| Crystal | Symmetry | Method | ΔH_mix relative to Tl3ClBr2 (P-3m1) and Rb3ClBr2 (P-3m1) [meV atom⁻¹] |
|---|---|---|---|
| Rb3Tl3Cl2Br4 | #8 | DFT (r2SCAN) | -1.192 |